{"formula": "Y2S3", "sg": "Pnma", "case": "Zr substituting for Y, site 4c at 0.01 0.25 0.19, in the growth that favours it most", "xc": "r²SCAN with HSE06 band edges", "E_f(q = +1, EF = E_VBM) [eV]": -1.27, "E_f(q = 0, EF = E_VBM) [eV]": 0.15}